* Sr2Pt2Al [C2/c]: r2SCAN enthalpy of formation -0.97 eV/atom
* MoSn15Ge32Si16 [P-4]: r2SCAN density ρ 4.92 g/cm3, energy relative to the most stable decomposition products 98 meV atom⁻¹, atomisation energy per atom 3.88 eV/atom, DOS(EF) 0.00 per eV per atom
* K2CuNbSe4 [Fddd], (001) surface: r²SCAN+rVV10 surface energy γ 0.17 J m⁻²
* Ni2InRhO6 [R3]: r2SCAN net magnetization 0.20 μB per atom
* (001) Rb2ThTi2O7 surface [I4/mmm]: r2SCAN E_vac − E_VBM 3.32 eV
* CsNbTe2 [P63/mmc]: r2SCAN net magnetization 0.00 μB per atom
* Fe4Co3 [R-3m]: r2SCAN shear modulus 107 GPa, Young's modulus E 273 GPa
* La4SnBiON [Pmn21]: r2SCAN net magnetization 0.00 μB per atom
* lead niobate [C2/c]: HSE06 calculated VBM–CBM gap 3.94 eV
* La6FeTe8 [I-4]: r²SCAN+rVV10 net magnetization 0.00 μB per atom
* B3AsP2 [P3m1]: an optimally tuned hybrid (PBE-based) tuned SR EXX fraction 26.9 %, Wannier function spread (tuning orbital) 3.07 Å²
* KNbN2 [Pbca]: r2SCAN bulk modulus B 52 GPa
* HfV4O12 [R-3]: HSE06 energy relative to the most stable decomposition products 33 meV atom⁻¹
* Eu3PtCl3 [I4132]: r²SCAN+rVV10 average volume per atom 28.9 Å3/atom
* (0001) YBiW2N6 surface [R3]: r2SCAN (remark: may be polar) surface energy γ 1.39 J m⁻²
* beryllium tungstate [P6422]: HSE06 calculated direct gap Eg^dir 6.44 eV, calculated Eg^SOC 6.37 eV, density ρ 4.43 g/cm3, energy relative to the most stable decomposition products 17 meV atom⁻¹